## decomposition SiClI3* → SiI3* + Cl* over Ni-terminated δ-Ni2Si(100), indexed with b < a < c
rev-vdW-DF2 results
remark: not checked against measurements
reaction energy with each species adsorbed separately: -1.47 eV

## a-HfO2 (6.7 OH/nm²), reaction C3H9Si* + H2O → C3H10OSi + H* at a full inhibitor layer of (dimethylamino)trimethylsilane (bound by SiMe3(NMe2) + H* → SiC3H9* + C2H7N; 2.5 per nm²), 1.19 nm² periodic slab model
r2SCAN+rVV10 results
remark: this method missed its lab check on layers' densities and losses; one patch of a glass that a learned potential made
energy of the adsorbed products relative to the separated reactants: -0.32 eV
reaction energy from the separated reactants to the separated products: 0.43 eV
product desorption energy: 0.75 eV

## dissociation of adsorbed Ru(OH) into adsorbed RuO and H on Ru(10-15)
rev-vdW-DF2 results
remark: this method puts whole depositions too far uphill
reaction energy with each species adsorbed separately: -0.45 eV

## a-Si3N4 (NH2: 4.3 nm⁻², NH: 4.3 nm⁻²) after Mo(cht)(CO)3(g) → Mo(cht)(CO)2(ads) + CO(g), reaction Mo(cht)(CO)2* + H2 → MoH(CO)2(cht·H)*, 1.16 nm² periodic slab model
rev-vdW-DF2//r2SCAN+rVV10 results
remark: not checked against measurements; its edge-sharing tetrahedra may be unusually reactive; one patch of a glass that a learned potential made; the slab has a lower form
energy of the adsorbed products relative to the separated reactants: 0.45 eV